Simulation summary

With r2SCAN+SOC, we obtain for LaYCu$_2$Al$_6$ (space group Amm2) (on the lattice of LaYCu2In6) a D(E) averaged from about 0.2 eV below to about 0.2 eV above E$_F$ of 0.280 states/eV per atom.
Calculations on CaPd$_5$ (space group P6/mmm) with DFT-LDA yield a D(E) averaged from about 0.2 eV below to about 0.2 eV above E$_F$ of 0.827 states/eV per atom.
Calculations on Ru$_3$Al$_5$ (space group P$\bar{6}$m2) with DFT (PBEsol) (remark: doubtful) yield a D(E) averaged from about 0.2 eV below to about 0.2 eV above E$_F$ of 0.500 states/eV per atom.
Calculations on Mo3VSi4 (space group Pmmm) with DFT (PBEsol) yield a D(E) averaged from about 0.2 eV below to about 0.2 eV above E$_F$ of 0.700 states/eV per atom.
With rSCAN, we obtain for PdSn$_2$ (space group Fm$\bar{3}$m) a D(E) averaged from about 0.2 eV below to about 0.2 eV above E$_F$ of 0.367 states/eV per atom and an average Fermi velocity of 10.18 10⁵ m/s.
With r2SCAN meta-GGA, we obtain for Al$_2$In$_2$N$_2$PAs (space group Pmm2) a D(E) averaged from about 0.2 eV below to about 0.2 eV above E$_F$ of 0.143 states/eV per atom.
Calculations on ordered Mg$_{0.4}$Cd$_{0.6}$Te (space group R$\bar{3}$m) with r2SCAN+D3(BJ) yield a D(E) averaged from about 0.2 eV below to about 0.2 eV above E$_F$ of 0.257 states/eV per atom.
Calculations on WTiN (space group P2/m) (on the lattice of WMoN) with r2SCAN meta-GGA yield a D(E) averaged from about 0.2 eV below to about 0.2 eV above E$_F$ of 0.589 states/eV per atom, a free-carrier plasma energy averaged over all directions of 3.775 eV and a mean ρ$_0$ × λ over crystal directions of 12.34 10⁻¹⁶ Ω m².
With HSE06 hybrid DFT, we obtain for SnCuGe (space group F$\bar{4}$3m) (remark: doubtful) a D(E) averaged from about 0.2 eV below to about 0.2 eV above E$_F$ of 0.463 states/eV per atom and an average Fermi velocity of 10.94 10⁵ m/s.
With r2SCAN meta-GGA, we obtain for Rh2Zn4GeSi (space group P-6m2) a D(E) averaged from about 0.2 eV below to about 0.2 eV above E$_F$ of 0.185 states/eV per atom.
Calculations on Ca$_3$AlO (space group Pm$\bar{3}$m) (+0.5% uniaxial strain along [110]) with DFT (PBEsol) yield a D(E) averaged from about 0.2 eV below to about 0.2 eV above E$_F$ of 0.712 states/eV per atom.
Calculations on TiAu$_5$ (space group P$\bar{6}$2m) (on the lattice of ScAu5) with DFT (PBEsol) (remark: doubtful: the average over energy may be far from the value at the Fermi level itself, and can even change the other way) yield a D(E) averaged from about 0.2 eV below to about 0.2 eV above E$_F$ of 0.686 states/eV per atom.
Calculations on Hf$_3$Ru (space group Immm) with r2SCAN meta-GGA yield a D(E) averaged from about 0.2 eV below to about 0.2 eV above E$_F$ of 0.776 states/eV per atom and an average Fermi velocity of 3.396 10⁵ m/s.
Calculations on CaRhCoP$_2$ (space group I$\bar{4}$m2) (+4.5% shear strain between [110] and [001]) with DFT-LDA yield a D(E) averaged from about 0.2 eV below to about 0.2 eV above E$_F$ of 0.752 states/eV per atom, a spin polarisation near the Fermi level of 2.95 % and a largest local spin magnetic moment μ$_{spin}$ of 0.463 μ_B.
With HSE06 hybrid DFT, we obtain for InLa$_2$ (space group Cmcm) a D(E) averaged from about 0.2 eV below to about 0.2 eV above E$_F$ of 0.786 states/eV per atom.
Calculations on Ti$_4$MoCu$_3$ (space group P4/mmm) with r2SCAN meta-GGA yield a D(E) averaged from about 0.2 eV below to about 0.2 eV above E$_F$ of 0.783 states/eV per atom, a spin polarisation near the Fermi level of 0.12 % and a largest local spin magnetic moment μ$_{spin}$ of 0.791 μ_B.
With TPSS, we obtain for Mg$_2$Pd (space group I4/mcm) (remark: doubtful) a D(E) averaged from about 0.2 eV below to about 0.2 eV above E$_F$ of 0.265 states/eV per atom.
With LDA+U+SOC, we obtain for CaMgAgLa (space group F$\bar{4}$3m) a D(E) averaged from about 0.2 eV below to about 0.2 eV above E$_F$ of 0.780 states/eV per atom.
With r2SCAN meta-GGA, we obtain for BaPt$_3$Si$_2$ (space group P6/mmm) a D(E) averaged from about 0.2 eV below to about 0.2 eV above E$_F$ of 0.487 states/eV per atom, a free-carrier plasma energy averaged over all directions of 5.622 eV, a basal-plane Drude plasma energy ħω_p of 4.419 eV, a free-carrier plasma energy in the c direction of 7.467 eV, a mean ρ$_0$ × λ over crystal directions of 12.72 10⁻¹⁶ Ω m² and a product of resistivity and electron mean free path in the ab plane of 17.05 10⁻¹⁶ Ω m².
Calculations on CoTe (space group P63/mmc) (on the lattice of CrTe) with optB86b-vdW yield a D(E) averaged from about 0.2 eV below to about 0.2 eV above E$_F$ of 1.257 states/eV per atom, an average Fermi velocity of 2.625 10⁵ m/s, a spin polarisation near the Fermi level of -39.32 % and a largest local spin magnetic moment μ$_{spin}$ of 1.161 μ_B.
With r2SCAN+SOC, we obtain for ZrPt$_2$Se$_4$Te$_2$ (space group P$\bar{3}$m1) a D(E) averaged from about 0.2 eV below to about 0.2 eV above E$_F$ of 0.259 states/eV per atom.
With r2SCAN+SOC, we obtain for Ti$_3$SnH (space group Pm$\bar{3}$m) a D(E) averaged from about 0.2 eV below to about 0.2 eV above E$_F$ of 1.030 states/eV per atom.
With vdW-DF3-opt2, we obtain for TaNb4Mo (space group Cmmm) (-2% uniaxial strain along [100]) a D(E) averaged from about 0.2 eV below to about 0.2 eV above E$_F$ of 1.195 states/eV per atom.
With DFT (PBEsol), we obtain for SrCaAu$_2$Zn (space group Imm2) a D(E) averaged from about 0.2 eV below to about 0.2 eV above E$_F$ of 0.461 states/eV per atom, a Voigt–Reuss–Hill shear modulus of 19.55 GPa, a Hill Young's modulus E$_H$ of 52.71 GPa, a ν$_{VRH}$ of 0.348, a longitudinal sound velocity v$_l$ (polycrystalline) of 3.199 km s⁻¹ and a polycrystalline transverse sound velocity of 1.544 km s⁻¹.